Simulation summary

Calculations on F on O's site next to interstitial F in monoclinic HfO2 (P21/c) (charge -1, spin 1/2, on the O site with 3 Hf at a mean 2.08 Å, about C1 symmetry, nucleus: Hf with 7 O at 2.07 to 2.30 Å, 3.27 Å from the atom with the most spin) with PBEsol on HSE06 geometries (remark: hardly checked against measurements for such a metal; the orbital term is left out, and may be large; the isotropic part lacks core polarization) yield an A_iso(¹⁷⁷Hf) of -6.08 MHz and a ¹⁷⁷Hf dipolar HFC A_dip (A∥ = A_iso + 2A_dip) of 5.01 MHz.